| Crystal | Space group | Functional | Result |
|---|---|---|---|
| monoclinic AsIF3 | Pc, no. 7 | r²SCAN+rVV10 | volume-normalised absorption cross-section of a small spherical particle in water over 400–700 nm 23 μm²/μm³; volume-normalised absorption cross-section of a small spherical particle in water over 700–1350 nm 13 μm²/μm³ |
| Na4Pm3ErS8 | R-3m | r2SCAN | ab-plane effective electron mass 0.58 m0; electron effective mass along c 0.86 m0 |
| rhombohedral nickel ruthenium antimonide (NiRu3Sb12) | R-3, no. 148 | r²SCAN+rVV10 | mean Bader charge on nickel atoms -0.27 e; mean Bader charge on ruthenium atoms -0.52 e; mean Bader charge on antimony atoms 0.15 e |
| tetragonal Y-Mg-Ni compound YMg4Ni2 | P42/mnm, no. 136 | r2SCAN | resistivity–mean free path product along the worst axis 17.6 ×10⁻¹⁶ Ω m² |